DFT results

r2SCAN+SOC gives the tetragonal Hf3TaRh2 (110) surface (P4/mmm) (6.9 Å film) (remark: doubtful: it includes the strain energy of another functional's geometry) a γ_surf of 2.04 J m⁻².
DFT (r2SCAN) predicts that the cubic ZnInSn (110) surface (F-43m) (18.6 Å film) has a γ_surf of 0.47 J m⁻².
PET-OMat-S (machine-learned potential) predicts that the monoclinic ZrTiN (001) surface (C2/m) (14.8 Å film) has a γ_surf of 1.63 J m⁻².
SOGGA gives the orthorhombic YCoAl2 (001) surface (Cmcm) (7.0 Å film) (remark: doubtful: it includes the strain energy of another functional's geometry) a γ_surf of 1.84 J m⁻².
DFT-PBEsol predicts that the rhombohedral Mg3La2Zn3 (11-20) surface (R3m) (12.5 Å film) has a γ_surf of 0.99 J m⁻².
DFT-PBEsol predicts that the hexagonal VCo6Ge6 (10-11) surface (P6/mmm) (11.2 Å film) has a γ_surf of 1.80 J m⁻².
r2SCAN+SOC gives the monoclinic AuSn2 (001) surface (C2/c) (10.7 Å film) (remark: doubtful: it includes the strain energy of another functional's geometry) a γ_surf of 0.53 J m⁻².
WC gives the tetragonal RuRh3 (100) surface (I4/mmm) (7.5 Å film) (remark: doubtful: it includes the strain energy of another functional's geometry) a γ_surf of 2.94 J m⁻².
hybrid DFT (HSE06) gives the hexagonal La3Pt2In3 (10-10) surface (P-62m) (13.5 Å film) (remark: doubtful: it includes the strain energy of another functional's geometry) a γ_surf of 1.13 J m⁻².
SevenNet-0 (machine-learned potential) gives the monoclinic PdAg4Sn (100) surface (C2/m) (8.6 Å film) a γ_surf of 0.87 J m⁻².
SevenNet-0 (machine-learned potential) predicts that the (100) surface of KEuPdO3 (C2/m) (18.9 Å film) has a γ_surf of 0.49 J m⁻².
DFT-PBEsol gives the trigonal HfZrBiSb (11-20) surface (P-3m1) (6.2 Å film) a γ_surf of 1.30 J m⁻².
CHGNet 0.3.0 (machine-learned potential) gives the (100) face of tetragonal Co2B (dicobalt boride) (I4/mcm) (9.8 Å film) a γ_surf of 2.13 J m⁻².
DFT-PBEsol gives the orthorhombic Ti2MoGe2Si4 (001) surface (C222) (13.1 Å film) a γ_surf of 2.22 J m⁻².
DFT (r2SCAN) predicts that the monoclinic CsK4H5 (110) surface (C2/m) (11.5 Å film) has a γ_surf of 0.32 J m⁻².
DFT-PBEsol predicts that the orthorhombic Ta2VRu5 (100) surface (Pbam) (8.0 Å film) has a γ_surf of 3.25 J m⁻².